DFT results

Within r2SCAN ΔSCF, Al on In's site next to Si on In's site in bixbyite In2O3 in Ia-3 (charge +1, on the In site with 6 O at 2.18 Å and the In site with 6 O at 2.13 to 2.23 Å, atom: Al with 5 O at 1.84 to 1.96 Å, part of the defect) (remark: such values missed their lab check, which had only other elements) is found to have a core-level Al 2p binding-energy shift (relative to Al on In's site at charge 0) of 0.13 eV, an initial-state part of the Al 2p shift (relative to Al on In's site at charge 0) of 0.10 eV and a final-state (screening) part of the Al 2p shift (relative to Al on In's site at charge 0) of 0.03 eV.

Within PBEsol ΔSCF on r2SCAN geometries, an Al-for-Ga substitution paired with a Hf-for-In substitution in monoclinic IGZO in #10 (Ga and Zn ordered in rows, charge +1, on the In site with 6 O at 2.17 to 2.23 Å, atom: Al with 5 O at 1.81 to 2.00 Å, part of the defect) (remark: such values missed their lab check, which had only other elements) is found to have a core-level Al 2p binding-energy shift (relative to Al on Ga's site at charge 0) of 0.38 eV.